| Crystal | Space group | Case | Theory | Remark | Calculated band gap E_g [eV] |
|---|---|---|---|---|---|
| CaIr4Si2 | #136 | (0 0 1) face, 7.6 Å thick | hybrid DFT (HSE06) | - | 0.00 |
| CaLa2Ir | - | (11-20)-oriented slab, with a thickness of about 8 Å, orientation given in the ordered crystal's own axes | hybrid DFT (HSE06) | - | 0.00 |
| NaNiO2 | #59 | (0 1 0) face, 6.8 Å thick | hybrid DFT (HSE06) | doubtful: the run may have ended in a false, metastable or unconverged electronic or spin state | 1.03 |
| Au8InSn2 | #12 | (0 0 1) face, 19.3 Å thick | hybrid DFT (HSE06) | - | 0.00 |